Calculations on hexagonal ScIr<sub>3</sub>B<sub>4</sub> (P6<sub>3</sub>/m) with r2SCAN+rVV10 yield a net moment of 0.00 μB per atom.
Calculations on tetragonal La<sub>4</sub>NpS<sub>5</sub> (I4/m) with DFT-r2SCAN yield a net moment of 0.00 μB per atom.
Calculations on BeAlB2 (Cmcm) with r2SCAN+rVV10 yield a net moment of 0.00 μB per atom.
With HSE06+D3, we obtain for monoclinic AgHgGaTe<sub>3</sub> (Cc) a net moment of 0.00 μB per atom.
With DFT-r2SCAN, we obtain for cubic WGa<sub>4</sub> (Im-3m) a net moment of 0.00 μB per atom.
Calculations on orthorhombic Ru<sub>2</sub>AlB<sub>2</sub> (Cmmm) with DFT-r2SCAN yield a net moment of 0.00 μB per atom.
With DFT-r2SCAN, we obtain for orthorhombic SrCaSi (Pnma) a net moment of 0.00 μB per atom.
With DFT-r2SCAN, we obtain for beta-Li<sub>2</sub>TiO<sub>3</sub> a net moment of 0.00 μB per atom.
Calculations on alpha-SrCN<sub>2</sub> with DFT-r2SCAN yield a net moment of 0.00 μB per atom.
Calculations on rhombohedral Bi<sub>2</sub>InSe<sub>4</sub>I (R3m) with DFT-r2SCAN yield a net moment of 0.00 μB per atom.
Calculations on trigonal SrMgBiH (P-3m1) with DFT-PBEsol yield a net moment of 0.00 μB per atom.
Calculations on tetragonal KSrNbO<sub>4</sub> (P4/nmm) with DFT-r2SCAN yield a net moment of 0.00 μB per atom.